DFT results

Crystal; Theory; Remark; E_m(Co_Nb–V_Nb) along [001] [eV]; E_m(Co_Nb–V_Nb) along [1-20] [eV]; Co interstitial(cy) migration barrier along [001] [eV]
diffusion of Co atoms along the Σ5 (210) symmetric tilt grain boundary ([001] tilt axis) in bcc Nb; PBEsol; the same calculation in r2SCAN missed its lab check; 1.92; 2.26; 1.26